First-principles data

Task: estimate the DFT (r2SCAN) result for Mg3Ag2In3 (R32).
Answer: unscreened Drude plasma frequency ħω_p 5.11 eV, smallest principal value of unscreened ħω_p 4.78 eV, lowest plasmon energy 10.72 eV, negative of the ratio of the real to the imaginary part of the permittivity at 633 nm 0.65, percentage of solar radiation absorbed by an opaque slab 23 % and daylight transmission at 10 nm thickness 12 %

Q: What does DFT (r2SCAN) give for Ba2PdInO6 (Fm-3m)?
A: The unscreened Drude plasma frequency ħω_p is 1.33 eV, the lowest plasmon energy is 23.60 eV, the percentage of solar radiation absorbed by an opaque slab is 75 %, the daylight transmission at 10 nm thickness is 55 % and the average imaginary part of the interband relative permittivity (800–2500 nm) is 1.9.

Task: estimate the DFT (r2SCAN) result for Dy3Se4 (I-43d).
Answer: unscreened Drude plasma frequency ħω_p 2.56 eV, lowest plasmon energy 18.09 eV, percentage of solar radiation absorbed by an opaque slab 70 %, daylight transmission at 10 nm thickness 73 % and average imaginary part of the interband relative permittivity (800–2500 nm) 5.9

Task: estimate the DFT (r2SCAN) result for Ba4PtGa3 (Pmm2).
Answer: unscreened Drude plasma frequency ħω_p 2.39 eV, smallest principal value of unscreened ħω_p 1.53 eV, lowest plasmon energy 8.79 eV, negative of the ratio of the real to the imaginary part of the permittivity at 633 nm 0.01, percentage of solar radiation absorbed by an opaque slab 50 % and daylight transmission at 10 nm thickness 36 %

Q: What does DFT (r2SCAN) give for Ti4C2BiSb (P-6m2)?
A: The unscreened Drude plasma frequency ħω_p is 4.83 eV, the smallest principal value of unscreened ħω_p is 2.63 eV, the lowest plasmon energy is 16.45 eV, the negative of the ratio of the real to the imaginary part of the permittivity at 633 nm is 0.23, the percentage of solar radiation absorbed by an opaque slab is 42 % and the daylight transmission at 10 nm thickness is 31 %.

Q: What does DFT (r2SCAN) give for Y2PdGa7 (P4mm)?
A: The unscreened Drude plasma frequency ħω_p is 3.40 eV, the smallest principal value of unscreened ħω_p is 2.08 eV, the lowest plasmon energy is 14.01 eV, the negative of the ratio of the real to the imaginary part of the permittivity at 633 nm is 0.16, the percentage of solar radiation absorbed by an opaque slab is 35 % and the daylight transmission at 10 nm thickness is 15 %.

Task: estimate the r2SCAN+rVV10 result for CH5S (Cc).
Answer: unscreened Drude plasma frequency ħω_p 3.34 eV, smallest principal value of unscreened ħω_p 0.01 eV, lowest plasmon energy 3.55 eV, optical transparency window width ΔE above the plasmon 1.53 eV, negative of the ratio of the real to the imaginary part of the permittivity at 633 nm 3.2 and percentage of solar radiation absorbed by an opaque slab 67 %

Task: estimate the r2SCAN+rVV10 result for Sr7Sb3O2 (I4/mmm).
Answer: unscreened Drude plasma frequency ħω_p 1.93 eV, smallest principal value of unscreened ħω_p 1.01 eV, lowest plasmon energy 8.72 eV, percentage of solar radiation absorbed by an opaque slab 74 %, daylight transmission at 10 nm thickness 80 % and bandwidth of hyperbolic dispersion 0.04 eV